Relaxed structures from a DFT study of an extra He atom in amorphous TiN

They can include metastable forms, forms that only their symmetry keeps from distorting, and reference structures, such as a clean host or a free molecule. Many lattices were held, and may come from another functional. Learned potentials proposed many of the starting structures, and made any amorphous part.

A cell of the glass with one added He atom (1 He, 60 N and 60 Ti atoms), relaxed in r2SCAN:
121
Lattice="11.0382 0.2259 -0.02 0.2262 10.638 0.0944 -0.0245 0.095 10.9159" pbc="T T T"
N 7.256 8.836 0.225
Ti 9.222 7.789 0.319
N 3.578 0.651 0.427
Ti 6.365 4.514 0.366
Ti 5.412 9.958 0.37
N 10.171 5.872 0.537
N 2.178 4.031 0.585
N 9.683 9.724 0.634
N 1.562 8.872 0.743
Ti 3.152 7.804 0.757
Ti 1.761 0.135 0.913
Ti 10.035 1.051 0.869
N 5.11 2.999 0.915
Ti 1.25 5.739 0.903
N 10.625 3.05 1.232
Ti 6.365 7.277 1.165
N 7.856 3.941 1.546
Ti 3.797 4.487 1.67
N 4.808 8.421 1.739
Ti 11.104 9.075 1.942
N 2.906 6.313 2.047
Ti 7.944 10.11 1.967
N 5.549 5.447 2.139
Ti 4.101 1.587 2.211
Ti 6.679 2.352 2.186
N 8.041 6.928 2.192
N 5.912 0.395 2.348
Ti 1.269 3.255 2.347
N 0.404 0.063 2.394
N 8.512 1.372 2.395
Ti 9.966 6.355 2.566
Ti 9.364 3.199 2.661
N 0.667 5.063 2.766
N 3.228 3.339 3.115
Ti 7.352 5.228 3.074
Ti 4.534 6.83 3.199
Ti 5.058 9.562 3.389
N 11.015 7.871 3.468
Ti 9.916 0.48 3.62
Ti 1.646 6.684 3.644
N 8.816 9.616 3.692
N 3.413 0.577 3.856
N 2.895 8.344 3.853
N 9.141 4.833 4.013
Ti 7.578 8.039 3.977
N 0.523 2.426 4.084
N 6.742 2.994 4.148
Ti 4.94 3.914 4.2
Ti 7.207 0.779 4.277
Ti 2.084 10.044 4.342
Ti 0.087 4.393 4.606
Ti 2.6 2.447 4.715
N 5.662 7.99 4.714
N 4.137 5.753 5.028
Ti 10.194 8.695 5.05
N 8.915 1.434 5.195
N 11.218 10.492 5.225
N 1.276 5.868 5.314
Ti 8.383 3.374 5.4
N 4.442 2.531 5.641
Ti 3.781 8.118 5.591
Ti 10.758 1.977 5.707
Ti 5.95 6.167 5.746
Ti 4.228 0.418 5.792
Ti 8.59 6.122 5.824
N 8.428 8.164 5.931
N 2.713 9.81 6.145
N 6.282 0.447 6.225
N 2.175 3.526 6.313
N 10.268 4.059 6.352
Ti 6.216 2.56 6.457
Ti 6.588 8.841 6.487
N 7.135 4.607 6.589
Ti 2.836 5.537 6.563
Ti 11.028 6.25 6.746
N 11.187 8.223 6.893
Ti 8.216 0.471 7.042
Ti 0.735 9.9 7.074
N 3.14 7.434 7.384
N 0.604 1.349 7.474
N 8.334 2.346 7.577
Ti 3.659 2.851 7.562
N 6.071 7.041 7.593
Ti 0.774 3.425 7.699
N 3.659 0.73 7.813
N 9.292 6.264 7.865
Ti 9.381 8.348 7.938
Ti 8.868 4.259 7.991
Ti 3.484 9.356 7.995
N 4.039 4.928 8.155
N 1.188 5.423 8.177
Ti 5.596 0.211 8.269
N 5.484 2.694 8.345
N 7.507 9.496 8.258
Ti 6.069 4.985 8.358
N 9.936 10.36 8.418
Ti 1.406 7.493 8.584
Ti 1.881 0.911 8.869
Ti 10.023 1.656 8.907
N 1.786 9.508 8.873
Ti 4.264 6.816 8.956
N 2.424 2.806 9.189
Ti 7.211 2.328 9.259
N 10.412 3.735 9.27
Ti 6.502 8.096 9.295
Ti 2.505 4.819 9.513
Ti 10.57 5.879 9.512
N 4.822 9.056 9.501
N 7.553 4.322 9.598
N 10.635 7.879 9.65
He 8.178 6.54 10.018
Ti 11.164 9.756 9.991
Ti 8.207 10.383 10.011
N 6.113 0.831 10.141
Ti 4.552 2.111 10.248
N 2.661 6.708 10.217
N 5.839 6.389 10.316
N 0.484 0.914 10.383
N 8.667 1.799 10.468
Ti 0.814 2.943 10.566
Ti 9.073 3.77 10.858

A cell of the glass with one added He atom (1 He, 60 N and 60 Ti atoms), relaxed in r2SCAN:
121
Lattice="10.8722 -0.0837 -0.251 -0.084 10.8625 -0.0064 -0.2548 -0.0073 11.0238" pbc="T T T"
N 6.945 6.18 -0.11
N 0.891 8.434 0.123
Ti 5.519 4.812 0.319
N 0.043 0.634 0.437
Ti 7.299 10.561 0.444
Ti 10.213 2.541 0.621
N 9.378 4.445 0.606
Ti 10.344 9.436 0.597
N 5.667 0.531 0.681
N 3.602 3.867 0.713
Ti 4.176 1.881 0.798
N 8.402 1.619 0.924
N 1.514 5.832 0.907
N 9.355 7.676 1.193
Ti 2.6 9.024 1.224
N 2.824 0.206 1.289
N 5.978 3.063 1.342
Ti 5.327 7.723 1.261
Ti 1.83 3.962 1.437
Ti 8.083 6.202 1.614
Ti 7.845 3.427 1.861
Ti 0.252 6.881 1.945
N 4.87 5.918 2.015
Ti 0.994 0.627 2.272
N 10.163 10.184 2.439
N 6.941 7.686 2.515
Ti 6.111 1.253 2.623
N 0.482 2.591 2.64
Ti 4.556 3.926 2.633
Ti 2.978 6.347 2.587
N 4.211 8.981 2.6
Ti 8.962 0.85 2.707
N 1.61 7.934 2.713
Ti 8.622 8.775 2.739
N 7.361 10.415 2.689
Ti 3.712 0.066 3.122
N 4.128 2.026 3.092
N 8.095 5.08 3.249
Ti 10.096 3.862 3.328
N 2.675 4.483 3.307
N 7.645 2.227 3.516
N -0.046 5.761 3.602
Ti 5.938 9.169 3.554
Ti 6.188 6.176 3.684
Ti 2.291 2.603 3.87
N 1.799 10.612 3.944
Ti 2.62 8.667 4.242
N 5.533 4.341 4.38
N 9.433 8.25 4.43
N 5.538 0.269 4.453
Ti -0.143 9.937 4.541
Ti 9.275 6.28 4.63
N 3.264 6.787 4.583
Ti 7.465 3.854 4.728
N 9.402 0.424 4.854
Ti 7.417 0.839 5.044
Ti 1.267 6.15 5.014
N 6.121 7.765 5.079
Ti 4.94 2.347 5.235
N 9.623 3.437 5.16
Ti 3.718 4.859 5.157
N 1.465 2.001 5.531
Ti 10.499 1.856 5.783
Ti 2.291 0.134 5.876
Ti 4.413 7.567 5.992
N 8.106 5.425 6.102
N 3.453 9.291 6.058
N 6.948 2.41 6.159
N 2.039 4.808 6.246
N -0.141 6.387 6.407
Ti 5.041 10.545 6.449
N 0.4 10.409 6.523
N 3.94 1.273 6.632
Ti 7.369 8.294 6.561
Ti 0.232 8.337 6.722
N 4.362 3.976 6.837
N 7.152 10.376 6.781
Ti 9.251 10.376 6.796
Ti 2.536 2.89 6.901
Ti 8.549 3.637 7.107
N 9.302 8.379 7.234
He 6.106 5.611 7.281
Ti 0.595 4.9 7.546
Ti 9.175 6.317 7.498
N 9.431 1.505 7.629
Ti 7.444 1.387 7.845
Ti 3.312 5.5 7.904
N 4.06 7.281 7.875
Ti 3.149 8.994 8.135
N 6.812 7.744 8.316
N 9.772 4.403 8.436
Ti 1.032 10.634 8.385
Ti 5.293 3.653 8.473
N 1.229 8.431 8.462
N 4.821 10.245 8.52
Ti 3.673 1.032 8.606
N 1.836 1.891 8.67
N 7.228 3.316 8.821
Ti 6.715 9.717 8.8
Ti -0.007 2.646 8.883
N 1.638 5.487 9.134
Ti 10.308 8.304 9.16
N 4.552 5.156 9.466
N 9.289 6.607 9.546
Ti 5.244 7.182 9.537
Ti 9.491 0.388 9.593
N 7.344 0.603 9.639
N 2.556 10.441 9.648
N 4.612 2.346 9.774
Ti 2.622 3.581 9.853
Ti 8.09 4.807 9.966
N 8.801 9.463 10.045
Ti -0.032 5.075 10.329
Ti 1.875 7.159 10.296
Ti 7.903 7.719 10.419
Ti 4.369 10.004 10.496
Ti 6.558 2.184 10.563
Ti 1.56 1.038 10.659
N 0.738 3.199 10.736
N 6.074 8.844 10.719
N 3.553 8.028 10.77

A cell of the glass after its guest was taken out (60 N and 60 Ti atoms), relaxed in r2SCAN:
120
Lattice="10.8722 -0.0837 -0.251 -0.084 10.8625 -0.0064 -0.2548 -0.0073 11.0238" pbc="T T T"
N 6.955 6.179 -0.104
N 0.897 8.438 0.115
Ti 5.534 4.81 0.322
N 0.041 0.636 0.438
Ti 7.298 10.556 0.44
Ti 10.21 2.543 0.625
N 9.383 4.45 0.614
Ti 10.35 9.435 0.599
N 5.667 0.526 0.676
N 3.602 3.869 0.704
Ti 4.172 1.879 0.8
N 8.399 1.619 0.925
N 1.515 5.835 0.905
Ti 5.334 7.716 1.249
N 9.361 7.678 1.198
Ti 2.597 9.022 1.227
N 2.828 0.199 1.283
N 5.977 3.059 1.343
Ti 1.833 3.964 1.435
Ti 8.087 6.196 1.623
Ti 7.839 3.43 1.865
N 4.868 5.917 2.01
Ti 0.248 6.872 1.955
Ti 0.994 0.628 2.271
N 10.163 10.184 2.44
N 6.943 7.686 2.512
Ti 6.112 1.254 2.616
N 0.472 2.591 2.645
Ti 4.546 3.928 2.627
Ti 2.98 6.356 2.59
N 4.204 8.972 2.602
Ti 8.964 0.853 2.708
N 1.6 7.938 2.716
Ti 8.624 8.774 2.743
N 7.363 10.414 2.689
Ti 3.713 0.066 3.121
N 4.125 2.027 3.09
Ti 10.094 3.861 3.339
N 2.67 4.491 3.309
N 8.091 5.078 3.26
N 7.645 2.228 3.519
Ti 5.934 9.167 3.544
N -0.058 5.761 3.609
Ti 6.187 6.171 3.679
Ti 2.286 2.608 3.872
N 1.799 10.622 3.945
Ti 2.614 8.667 4.248
N 5.537 0.267 4.447
N 5.53 4.332 4.364
N 9.433 8.246 4.436
Ti -0.141 9.941 4.543
Ti 9.265 6.278 4.643
N 3.26 6.792 4.59
Ti 7.455 3.854 4.738
N 9.405 0.427 4.857
Ti 7.415 0.835 5.04
Ti 1.265 6.142 5.018
N 6.117 7.773 5.063
Ti 4.939 2.35 5.227
N 9.613 3.449 5.175
Ti 3.728 4.866 5.158
N 1.461 2.008 5.536
Ti 10.493 1.868 5.789
Ti 2.29 0.141 5.876
Ti 4.42 7.567 5.996
N 8.051 5.437 6.127
N 3.455 9.294 6.057
N 6.944 2.404 6.161
N 2.046 4.808 6.25
N -0.154 6.38 6.41
Ti 5.041 10.548 6.446
Ti 7.366 8.278 6.547
N 0.402 10.407 6.523
N 3.943 1.281 6.632
Ti 0.224 8.332 6.718
N 4.401 4.005 6.833
N 7.152 10.369 6.775
Ti 9.249 10.373 6.791
Ti 2.543 2.897 6.898
Ti 8.52 3.652 7.121
N 9.298 8.377 7.235
Ti 0.595 4.905 7.548
Ti 9.156 6.318 7.508
N 9.432 1.502 7.634
Ti 7.446 1.374 7.841
Ti 3.333 5.495 7.903
N 4.051 7.289 7.878
Ti 3.145 8.998 8.13
N 6.802 7.714 8.29
N 9.771 4.405 8.437
Ti 1.031 10.639 8.383
Ti 5.312 3.656 8.471
N 1.229 8.438 8.455
N 4.826 10.245 8.518
Ti 3.677 1.037 8.604
N 1.837 1.896 8.668
N 7.236 3.305 8.831
Ti 6.717 9.704 8.793
Ti -0.01 2.649 8.883
N 1.648 5.487 9.134
Ti 10.311 8.305 9.159
N 4.586 5.164 9.457
Ti 5.262 7.164 9.512
Ti 9.492 0.386 9.594
N 7.345 0.591 9.635
N 9.292 6.609 9.554
N 2.56 10.446 9.642
N 4.616 2.348 9.771
Ti 2.62 3.573 9.848
Ti 8.095 4.806 9.97
N 8.806 9.459 10.044
Ti -0.027 5.077 10.33
Ti 1.882 7.156 10.298
Ti 7.918 7.716 10.439
Ti 4.366 10.001 10.491
Ti 6.56 2.178 10.561
Ti 1.559 1.04 10.659
N 0.737 3.2 10.735
N 6.079 8.838 10.706
N 3.552 8.031 10.774

A cell of the glass with one added He atom (1 He, 60 N and 60 Ti atoms), relaxed in r2SCAN:
121
Lattice="10.8722 -0.0837 -0.251 -0.084 10.8625 -0.0064 -0.2548 -0.0073 11.0238" pbc="T T T"
N 6.979 6.14 -0.117
N 0.95 8.535 0.053
Ti 5.517 4.72 0.298
N 3.709 8.2 0.327
Ti 7.314 10.458 0.321
N 0.042 0.661 0.464
N 5.592 0.35 0.564
Ti 10.186 2.547 0.626
Ti 10.378 9.446 0.635
N 3.605 3.772 0.715
N 9.364 4.455 0.697
N 8.401 1.53 0.8
Ti 4.164 1.774 0.769
Ti 5.569 7.512 0.95
N 1.434 5.747 1.159
N 5.959 2.939 1.286
N 9.415 7.646 1.258
N 2.744 0.25 1.382
Ti 2.388 9.075 1.373
Ti 1.817 3.903 1.454
Ti 8.18 6.055 1.562
Ti 7.805 3.357 1.819
N 4.825 5.865 1.92
Ti 0.207 6.822 2.133
Ti 0.938 0.645 2.292
N 6.888 7.669 2.37
Ti 6.077 1.132 2.507
N 10.103 10.163 2.463
N 0.5 2.622 2.643
Ti 4.5 3.874 2.582
Ti 2.964 6.307 2.594
N 7.307 10.356 2.602
Ti 8.895 0.812 2.651
Ti 8.564 8.752 2.748
N 1.567 7.926 2.815
N 4.105 2.008 3.025
N 4.066 9.044 2.969
N 8.055 5.005 3.238
Ti 3.628 0.106 3.262
Ti 10.052 3.876 3.313
N 2.686 4.456 3.324
Ti 6.203 6.061 3.448
N 7.539 2.154 3.455
Ti 5.887 9.086 3.572
N -0.127 5.775 3.766
Ti 2.262 2.608 3.901
N 1.706 10.631 3.967
N 5.512 4.284 4.333
Ti 10.645 9.899 4.331
N 5.52 0.285 4.394
Ti 2.665 8.557 4.39
N 9.268 8.294 4.534
N 3.157 6.719 4.58
Ti 7.437 3.726 4.679
Ti 9.146 6.264 4.696
N 9.371 0.462 4.833
N 6.373 7.426 4.896
Ti 7.401 0.804 5.008
Ti 4.906 2.281 5.026
N 9.551 3.418 5.12
Ti 1.204 6.181 5.14
Ti 3.697 4.937 5.16
N 1.415 2.122 5.578
Ti 2.236 0.255 5.833
Ti 10.447 1.897 5.809
Ti 7.584 8.525 6.037
N 3.474 9.534 5.98
N 6.878 2.396 6.132
N 7.955 5.257 6.146
N 10.573 6.331 6.237
N 2.094 4.907 6.398
Ti 6.282 6.147 6.436
He 4.551 7.485 6.374
Ti 5.009 10.652 6.379
N 0.36 10.531 6.53
N 4.005 1.501 6.659
Ti 0.137 8.384 6.713
N 7.166 10.429 6.68
Ti 2.45 2.958 6.944
N 4.774 4.911 6.877
Ti 9.27 10.485 6.86
Ti 8.532 3.634 7.22
N 9.252 8.514 7.328
Ti 8.941 6.478 7.586
N 9.392 1.599 7.662
Ti 0.57 5.059 7.678
N 6.771 7.598 7.711
Ti 7.386 1.371 7.798
Ti 3.144 9.113 7.9
Ti 3.29 5.672 8.071
Ti 5.37 3.796 8.386
N 1.203 8.592 8.369
N 4.833 10.212 8.385
Ti 1.044 10.718 8.379
N 9.759 4.49 8.512
Ti 3.714 1.087 8.594
Ti 6.734 9.566 8.596
N 1.853 1.918 8.686
N 3.742 7.46 8.655
Ti 0.004 2.734 8.917
N 7.263 3.224 8.856
Ti 5.623 6.848 9.239
Ti 10.298 8.412 9.161
N 1.608 5.667 9.294
N 7.253 0.491 9.52
N 4.482 5.069 9.546
Ti 9.431 0.454 9.638
N 9.308 6.692 9.592
N 2.62 10.443 9.617
N 4.642 2.364 9.732
Ti 2.702 3.592 9.847
Ti 8.072 4.794 9.91
Ti 2.074 7.549 9.952
N 8.805 9.503 10.153
Ti -0.009 5.194 10.441
N 6.098 8.668 10.409
Ti 4.379 9.812 10.403
Ti 6.518 2.114 10.467
Ti 8.02 7.744 10.61
Ti 1.538 1.035 10.656
N 0.74 3.251 10.741
